First-principles data

| formula | symmetry | method | unscreened Drude ħω_p [eV] | lowest principal unscreened plasma frequency [eV] | ħω of the lowest plasmon [eV] | quasi-static Q_LSPR (−ε1/ε2) at 633 nm | solar energy absorption of an opaque layer [%] | visible transmittance T_vis at a film thickness of 10 nm [%] |
|---|---|---|---|---|---|---|---|---|
| Rh₃DyB₂ | No. 191 | r2SCAN | 4.92 | 2.97 | 12.97 | 0.17 | 40 | 30 |